DFT results

clean (110)-oriented GaP surface, neutral Zn atom on Ga's site, surface supercell of 1.25 nm² by r²SCAN+rVV10 => average bond length between Zn in the outermost atomic layer and its host neighbors 2.31 angstrom, average zinc–host bond length (zinc in the second atomic layer) 2.37 angstrom, average Zn–host bond length for Zn in the third atomic layer 2.35 angstrom, mean length of the Zn atom's bonds to the host in the fourth atomic layer 2.34 angstrom, mean Zn-host bond distance (Zn in the 6th atomic layer) 2.34 angstrom